r²SCAN+D4 predicts that the (100) face of Cd2HgS2Te (I-4m2) (film 4.3 angstroms in thickness) has a calculated band gap of 1.5 eV. GGA-PBEsol predicts that IrCo7 (R-3m) has an elastic constant C13 of 125.0 GPa, an elastic constant C33 of 447.7 GPa, an elastic constant C44 of 105.1 GPa, a largest spin moment on one atom of 1.714 μB, a Poisson's ratio (Hill average) of 0.283 and a longitudinal speed of sound in a polycrystal of 5.999 km/s. HSE predicts that Cd incorporated on the Zn sublattice (Cd_Zn) (site 1 of 2) in MgTe4Zn3 (Amm2) (8.33% Cd-doped) has a lattice constant a of 4.414 Å, a lattice constant b of 8.853 Å, a lattice constant c of 12.51 Å, a mean distance from the doped site to its 4 nearest neighbours of 2.816 Å and a change in volume per atom of 1.226 %. r²SCAN+SOC predicts that the (100) face of Br5Na2Tl3 (C2/m) (film 12.7 angstroms in thickness) has an ionization energy of 6.0 eV. r²SCAN gives the (100) face of Zn3Zr2 (Fdd2) (film 9.3 angstroms in thickness) a density of states within about 0.2 eV of the Fermi level of 1.157 states/eV per atom. evGW@r²SCAN gives MgGeP2 (I-42d) a calculated widest gap near the Fermi level of 1.912 eV and a calculated gap between filled and empty levels of 1.912 eV. Experiment gives MgGeP2 (sphalerite, F-43m) a band gap of 2.0 eV. r²SCAN gives Co incorporated on the Ga sublattice (Co_Ga) in GaMg2N4Sb (Pmn21) (1 out of 4) a lattice constant a of 6.568 Å, a lattice constant b of 5.860 Å, a lattice constant c of 5.337 Å, a mean distance from the doped site to its 4 nearest neighbours of 1.952 Å and a change in volume per atom of 0.013 %. optPBE-vdW gives CCrMoSi2Y2 (Cm) a calculated band gap of 0.0 eV. EV93 gives the (010) face of As2GaIn3N2 (Cm) (film 3.8 angstroms in thickness) an ionization energy of 4.9 eV. r²SCAN+D3(BJ) predicts that Pb substituting for Sn in NbSn2S6 (C2/m) (1 in 12) has a lattice constant a of 13.31 Å, a lattice constant b of 3.575 Å, a lattice constant c of 8.742 Å, a mean distance from the doped site to its 6 nearest neighbours of 2.770 Å and a change in volume per atom of 1.183 %. vdW-DF3-opt1 predicts that a neutral Se self-interstitial (Se_i) in ReSe4Zr (P-1) (pure-element reservoirs, 36-atom supercell) (remark: doubtful: it includes the strain energy of another functional's geometry) has a formation energy of 1.3 eV. EAM (force field) predicts that Co4Ni3Pd (P-6m2) has an elastic Debye temperature of 379.3 K. r²SCAN+rVV10 predicts that Rh incorporated on the Co sublattice (Rh_Co) (6-fold site) in Al5Co2 (P63/mmc) (1 out of 8) has a substitution energy of -0.9 eV. r²SCAN predicts that N incorporated on the O sublattice (N_O) (next to 2 La and 3 Y) in LaLuO9Y4 (Cm) (1 out of 27) has a net spin moment of the cell of 1 μB and a largest spin moment on one atom of 0.778 μB. mBEEF gives a neutral Al-site vacancy (V_Al) (next to 2 Ag, 8 Al and 2 Cu) in AgAl9CuTi (P4mm) (24-atom supercell) a density of states within about 0.4 eV of the Fermi level of 0.401 states/eV per atom. LDA predicts that a neutral Te-site vacancy (V_Te) (site 2 of 2) in Hf3PtS4Te4 (P2/m) (24-atom supercell) has a density of states within about 0.4 eV of the Fermi level of 0.376 states/eV per atom.